LaZnC in C2/m, no. 12, compare: mixture by LDA against the same mixture relaxed again -> E(compound) − E(competing-phase mixture) in DFT-LDA 19 meV per atom
CrTi2F9 in Cm, no. 8 by r2SCAN+U -> ρ 2.98 g/cm^3, energy above the lowest-energy combination of other phases 14 meV per atom
BiAl(BO3)2 in C2, no. 5 by r²SCAN -> ε_∞ (r2SCAN) 2.97
Ba4LaO5 in R-3m by r²SCAN -> heat of formation -2.83 eV atom⁻¹